First-principles data

* gaseous Rh(NH2)3⁺, cation of: triamidorhodium: ωB97M-V//ωB97X-D3(BJ) spin multiplicity of the ground state 2
* Rh(111) with 4.0 F per nm² on its terrace, etch step *RhF2 + *F → RhF3(g) (the Rh is an adatom, and takes F from the terrace), 0.99 nm² cell: RPBE//r2SCAN+rVV10 (remark: not checked against measurements; its electronic state is in doubt; r2SCAN+rVV10's magnetism here may be an artefact) reaction energy to the adsorbed products, before desorption 0.39 eV, reaction energy to the adsorbed product in its lowest form found -0.11 eV
* aqueous Si-O scission with H2O2 as the etching species (no O-O cleavage, Si(OH)2F-OSiH3 cluster for SiO2), 3 extra explicit H2O, [etchant] = 1 M, associative pathway: B3LYP-D4/C-PCM (remark: this method missed its lab check) free energy difference at 25 °C between the two points that fix the ωB97M-V barrier (upper minus lower) 76.4 kJ/mol
* Al(iPr-amd)(C2H5)2* dissociation on Al/Co-terminated CoAl(110) (forming Al(C2H5)2* + iPr-amd*), iPr-amd: N,N'-diisopropylacetamidinate: harmonic transition-state theory on RPBE//rev-vdW-DF2 lg(k_rev/s⁻¹) at 300 °C, site-normalised, unit coverages 9.6, log10 of the reaction probability per incident gas molecule at 300 °C -20.2
* reaction Ta(CH3NCH2)(N(CH3)2)4* → Ta(N(CH3)2)4* + CH3NCH2* on Si-terminated TaSi2(10-12): harmonic transition-state theory on rev-vdW-DF2 (remark: this method missed its lab check on barriers; an earlier saddle may be higher) base-10 logarithm of the forward reaction rate constant in s⁻¹ at 200 °C 1.6, base-10 logarithm of the forward reaction rate constant in s⁻¹ at 300 °C 3.5, base-10 logarithm of the forward reaction rate constant in s⁻¹ at 400 °C 4.8, lg(k_rev/s⁻¹) at 300 °C, site-normalised, unit coverages -8.0
* LaF3(0001) facet, ligand transfer F* + HCl → Cl* + HF, which hands Cl to a top La atom (originally bonded to 9 F), in-plane supercell area: 1.33 nm2: rev-vdW-DF2//r2SCAN+rVV10 (remark: not checked against measurements) adsorption energy E_ads prior to reaction, with negative values for exothermic adsorption -0.48 eV, energy change of reaction, separated reactants to products after desorption -0.11 eV, reaction energy from the separated reactants to the adsorbed products, before desorption -0.57 eV, energy to desorb the gaseous product 0.47 eV
* the reaction OCHC(O)O* → CHC(O)O* + O* on Cu(111): harmonic transition-state theory on RPBE//rev-vdW-DF2 base-10 logarithm of the forward reaction rate constant in s⁻¹ at 200 °C -12.4, base-10 logarithm of the forward reaction rate constant in s⁻¹ at 300 °C -8.2, base-10 logarithm of the forward reaction rate constant in s⁻¹ at 400 °C -5.2, lg(k_rev/s⁻¹) at 300 °C, site-normalised, unit coverages 6.0
* wurtzite AlN with 16.7% Ca and 16.7% Ti on the cation sublattice, (0001) film, εxx = εyy = +3%, single SQS cell (Al32Ca8Ti8N48): r2SCAN meta-GGA (remark: not checked against measurements) √(C33^D/ρ) 8.38 km s⁻¹
* aqueous species Mn(NH3)6²⁺, geometry: octahedral, multiplicity: 6: ωB97M-V/SMD//B3LYP-D4 with no outer waters ε_HOMO -8.356 eV, LUMO level (possibly a diffuse orbital) 0.664 eV, solvation free energy (continuum model) -755.4 kJ/mol, total dipole moment (COM origin) 0.03 D
* bixbyite dysprosium oxide, dysprosium-site indium, substitutional site 8a, coordination number 6 with O ligands, mean bond length at the site 2.28 Å: r2SCAN with HSE06 band edges (remark: such peaks were too low in GaN) peak photon energy emitted if hole capture by the -2 charge state is radiative 3.09 eV
* the product complex of the gas-phase ligand exchange Ni(tmeda)Cl2 + AlH3 → NiH(tmeda)Cl + AlH2Cl, triplet; tmeda: tetramethylethylenediamine: ωB97X-D3(BJ) S_rel (298 K, 1 bar, separated reactants as zero) -154.7 J/(mol K), Ni···Al separation in the additional bonding contact between the reactants 2.50 angstrom, MBO of the extra Ni–Al bond between the two reactants 0.41, Ni···H separation in the additional bonding contact between the reactants 1.79 angstrom, MBO of the extra Ni–H bond between the two reactants 0.33, net Hirshfeld charge on the first reactant moiety 0.06 e
* As dangling bond (backed by one As, one Ga and one In) with added OH near the interface of Al2O3 on As-terminated In0.5Ga0.5As(001), distance from interface 1 0.9 Å, within In0.5Ga0.5As, upper (001) face ending in As and adjoining Al2O3: HSE06 hybrid DFT (remark: one site in one model; shallow levels aren't counted; a lower structure may be missing; the passivant doesn't stay bonded at the defect; the defect moves or rebonds away from this site) energetically favoured charge state with EF at the top of the In0.5Ga0.5As valence band -1 e, stable charge state for the Fermi level at the In0.5Ga0.5As conduction band minimum -2 e
* oxygen at the Σ11 [1-10](113) symmetrical tilt grain boundary in body-centered cubic molybdenum, number of solute atoms per unit GB area = 1.01 nm⁻²: r2SCAN meta-GGA (remark: this method missed its lab check) minimum segregation energy over all sites, relative to the most stable bulk Mo site (negative if bound) -2.50 eV
* BN (boron nitride) [F-43m, cubic], Si_B–V_N pair, charge -2, atom: Si with 3 B at 1.94 Å and 3 N at 2.04 Å, part of the defect: PBEsol ΔSCF on r2SCAN geometries (remark: such values missed their lab check; the frozen core may make Si's shifts 10 to 20% too large) Si 2p core-level binding energy shift relative to substitutional Si on the B site in charge state +1 -5.85 eV
* Cl-terminated m-HfO2(-111) (9.2 Cl nm⁻²), reaction Hf(acac)3* + Cl* → Hf vacancy + HfCl(acac)3(g) at a top Hf atom (originally bonded to 4 O and 3 Cl), in-plane supercell area: 1.31 nm2: rev-vdW-DF2//r2SCAN+rVV10 (remark: not checked against measurements; a state may be metastable; crowded by its periodic images; includes the strain of a crowded layer; may include a rearrangement of the surface) etch product desorption energy 1.67 eV
* bare NiSi(010), in the setting Pnma, whose b is the shortest axis, intact adsorbed AsH3, coverage 0.89 per nm²: r2SCAN on r2SCAN+rVV10 geometries (remark: the thin slab distorts; the surface is metastable, as it has a lower form; at best metastable, as a reacted form is lower) surface work function in the presence of the adsorbate 4.24 eV